Calculated properties

the (100) tetragonal Cr2La2CSi2 surface (space group I4/mmm) (7.9 Å slab) was studied in DFT-HSE06, where its average DOS within approximately ±0.2 eV of the Fermi level equals 0.390 states/eV per atom, its spin polarization near the Fermi level equals -31.69 % and its maximum local spin moment equals 2.569 μB.